Calculated properties

With HSE, we obtain for CuPN2 (I-42d) a ΔEf of -0.26 eV per atom.